We ran transition-state theory on PBEsol with r2SCAN+rVV10's prefactor on one Pt adatom at the A step of Ag(111), the step with a square microfacet (remark: the same calculation in r2SCAN+rVV10 missed its lab check on barriers; the adatom is metastable, as it's lower once it enters or rearranges the surface; the prefactor is assumed, and may be tenfold off) and found that its frequency per pathway of exchange descent at the step edge at 25 °C is 2e+10 s⁻¹ and its frequency per pathway of exchange descent at the step edge at 100 °C is 4.7e+10 s⁻¹. We ran HSE on a pair made of substitutional Se and a Ni interstitial defect (Se_{Si}–Ni_{i}) in Si (lowest-energy configuration for each charge state) and found that its Fermi level above EV at which the stable charge state changes between +2 and +1, for a hydrostatic volume change of -1.5% is 0.452 eV, its Fermi level above EV at which the stable charge state changes between +2 and +1, for a hydrostatic volume change of +1.5% is 0.467 eV, its ε(+2/+1) − E_VBM at -2% (001) biaxial strain, lowest-energy orientation is 0.289 eV, its ε(+2/+1) − E_VBM at +2% (001) biaxial strain, lowest-energy orientation is 0.268 eV, its Fermi level above EV at which the stable charge state changes between +2 and +1, for the lowest-energy defect orientation at -1% strain under uniaxial stress along [110] is 0.366 eV and its Fermi level above EV at which the stable charge state changes between +2 and +1, for the lowest-energy defect orientation at +1% strain under uniaxial stress along [110] is 0.417 eV. We ran HSE on a pair made of a missing O atom and a H interstitial defect (v_{O}–H_{i}) in zircon (ZrSiO4) (charge -2, spin 1/2, about C1 symmetry, nucleus: H with 2 Zr at 1.87 to 2.02 Å, 1 Si at 2.01 Å and 1 O at 2.12 Å, part of the defect, 1.87 Å from the atom with the most spin) and found that its ¹H principal hyperfine coupling constant (smallest in magnitude) is -4.62 MHz, its ¹H A-tensor principal component of second-largest magnitude is -9.11 MHz and its ¹H A-tensor principal component of greatest magnitude is -25.1 MHz. We ran RPBE//rev-vdW-DF2 on splitting of CCCHC(O)CO* into co-products CCCHCO* and CO* on the (100) face of rhodium (remark: not checked against measurements) and found that its reaction energy relative to isolated adsorbed species, without coadsorbate interactions is -1.08 eV. When a Ga atom (bonded to 4 O; 3.42 Å from the defect) at an O vacancy holding two H (charge 0; as two H on metals; the missing O was bonded to 1 In, 1 Ga and 1 Zn; nearest metals Ga at 1.8 Å, Zn at 1.9 Å, In at 2.2 Å, Ga at 3.2 Å and Ga at 3.5 Å) in amorphous mixed oxide of indium, gallium and zinc in the atomic proportions 3:2:1 is calculated with LAK on r2SCAN geometries (remark: such values missed their lab check; a learned potential made the glass), the nuclear quadrupole coupling constant C_Q of ⁷¹Ga is 19.4 MHz. We ran PBEsol ΔSCF on r2SCAN geometries on a pair made of a Hf substitutional on Al and a missing La atom (Hf_{Al}–v_{La}) in rhombohedral LaAlO3 [R-3c, rhombohedral] (charge -2, atom: Hf with 6 O at 1.97 to 2.07 Å, part of the defect) (remark: such values missed their lab check, which had only other elements; the frozen core may make Hf's shifts 10 to 20% too large) and found that its Hf 4f core-level binding energy shift relative to substitutional Hf on the Al site in charge state +1 is -0.33 eV. When cleavage through a sheet of Re on Ir sites in the (111) plane of Ir [Fm-3m, cubic] (Re coverage 3.91 atoms nm⁻² or 1 per 4 primitive 1×1 cells, no net cell charge, cleavage through a 2.22 Å interlayer gap, Re on the relaxed free surface after separation) is calculated with r²SCAN, the Bader charge on Re is 0.67 e, the nearest Re–Ir separation is 2.62 Å and the height of rhenium relative to the outermost substrate atom is -0.06 Å. When an individual Ti adatom on Al(111) at +1.5% (tensile) in-plane biaxial strain is calculated with r2SCAN+rVV10, the distance to the closest Al atom at the transition state for the easiest surface hop is 2.61 Å, the Δz from the clean surface's topmost atom, at the saddle point of the hop with the lowest activation energy is 2.01 Å, the QTAIM (Bader) charge at the saddle point of the lowest-barrier hop is 0.38 e and the abs(ms) of the adatom from Hirshfeld partitioning, saddle point of the lowest-barrier hop is 2.05 μ_B. We ran rev-vdW-DF2 on Al(CH3)2Cl2 adsorbate on D0₂₃-type ZrAl3(110), Al termination and found that its nearest surface Al distance from adsorbate Cl is 2.40 Å, its Al-C bond length of the adsorbed species is 1.95 Å and its Al-Cl bond length of the adsorbed species is 2.32 Å. When aqueous Si-Si bond cleavage of SiH(OH)-Si by water with NH3 assisting, ten-atom silicon cage capped with H, edge site, as on the (100) face (cluster model) (3 more waters included explicitly, 1 mol dm⁻³ etchant, proceeds directly with no adduct) is calculated with ωB97M-V/C-PCM//B3LYP-D4 (remark: this method missed its lab check), the Gibbs energy of activation at 25 °C taken as the largest increase from the reactants or any preceding minimum is 53.7 kJ mol⁻¹ and the log10 k (Eyring, per bond, k in s⁻¹, 25 °C, 1 M etchant) is 3.4. When the Pt(001)/P4mm-BaTiO3(001)/Pt(001) junction in short circuit (17 cation planes thick, ending in TiO2, fcc Pt strained to fit the film, abrupt single-domain model, with Hf in place of all the outermost cations at its top interface, polarized toward the top interface, reached by spontaneous reversal from the opposite polarity) is calculated with RPBE on r2SCAN+rVV10 geometries (remark: not checked against measurements; carriers spilled into the film in r2SCAN+rVV10, so barriers and fields reflect a pinned band edge, not the interface in the reference capacitor), the shift of the top interface's electron barrier from the stoichiometric interface's (with the stoichiometric capacitor polarized the opposite way) is 0.17 eV. We ran LAK on r2SCAN geometries on an O atom (bonded to 1 Ga and 2 Zn; 3.90 Å from the defect) at interstitial H (charge +1; as a hydroxyl; nearest metals Ga at 2.4 Å, Ga at 2.5 Å, Zn at 2.8 Å, In at 3.4 Å and Zn at 3.5 Å) in amorphous mixed oxide of indium, gallium and zinc in the atomic proportions 1:3:6 (remark: such values missed their lab check; a learned potential made the glass) and found that its ¹⁷O NMR quadrupolar coupling parameter C_Q is 4.93 MHz.